Computed values

1. bromine(I) chloride (Cmcm), neutral vacancy on the Br sublattice, cell size N$_{atoms}$ = 32: r2SCAN+D3(BJ) average displacement of first-nearest-neighbor atoms away from the defect site -0.239 Å, maximum atomic displacement in the host lattice 0.246 Å
2. UNi$_4$Zn (F$\bar{4}$3m), neutral vacancy on the U sublattice, cell size N$_{atoms}$ = 24: DFT-r2SCAN average displacement of first-nearest-neighbor atoms away from the defect site -0.117 Å, maximum atomic displacement in the host lattice 0.605 Å
3. Hf$_2$Ga$_2$Al (P4/mbm), neutral vacancy on the Al sublattice, cell size N$_{atoms}$ = 40: DFT-r2SCAN average displacement of first-nearest-neighbor atoms away from the defect site -0.141 Å, maximum atomic displacement in the host lattice 0.142 Å
4. Na$_4$CdAs$_2$ (R$\bar{3}$m), neutral vacancy on the Na sublattice (9-fold site), cell size N$_{atoms}$ = 28: DFT-r2SCAN average displacement of first-nearest-neighbor atoms away from the defect site -0.093 Å, maximum atomic displacement in the host lattice 0.356 Å
5. RuNi4Al5 (P4/m), neutral Al vacancy (14-fold site), 30-atom cell: DFT-r2SCAN average displacement of first-nearest-neighbor atoms away from the defect site -0.024 Å, maximum atomic displacement in the host lattice 0.042 Å
6. cubic perovskite CsFeF$_3$, neutral vacancy on the Cs sublattice, cell size N$_{atoms}$ = 35: DFT-r2SCAN average displacement of first-nearest-neighbor atoms away from the defect site 0.000 Å, maximum atomic displacement in the host lattice 0.098 Å
7. Zr5S8 (C2/m), neutral Zr vacancy (site 2 of 3), 26-atom cell: DFT-r2SCAN average displacement of first-nearest-neighbor atoms away from the defect site 0.053 Å, maximum atomic displacement in the host lattice 0.171 Å
8. Ag$_9$Zn$_2$Al (P4/mmm), neutral vacancy on the Ag sublattice (site 3 of 4), cell size N$_{atoms}$ = 24: DFT-r2SCAN average displacement of first-nearest-neighbor atoms away from the defect site -0.051 Å, maximum atomic displacement in the host lattice 0.084 Å
9. Ta$_3$Nb$_2$CrC$_6$ (P3m1), neutral Cr-on-Ta antisite defect (site 2 of 3), cell size N$_{atoms}$ = 48: DFT-r2SCAN average displacement of first-nearest-neighbor atoms away from the defect site -0.023 Å, maximum atomic displacement in the host lattice 0.047 Å
10. Hf$_2$NbAl (P4/mmm), neutral vacancy on the Al sublattice, cell size N$_{atoms}$ = 32: DFT-r2SCAN average displacement of first-nearest-neighbor atoms away from the defect site 0.036 Å, maximum atomic displacement in the host lattice 0.166 Å
11. CsSiTe$_3$ (Cc), neutral vacancy on the Si sublattice (site 1 of 2), cell size N$_{atoms}$ = 40: DFT-r2SCAN average displacement of first-nearest-neighbor atoms away from the defect site -0.337 Å, maximum atomic displacement in the host lattice 1.098 Å
12. Mo$_3$S$_5$Se (P3m1), neutral S-on-Se antisite defect, cell size N$_{atoms}$ = 36: r2SCAN+rVV10 average displacement of first-nearest-neighbor atoms away from the defect site -0.024 Å, maximum atomic displacement in the host lattice 0.025 Å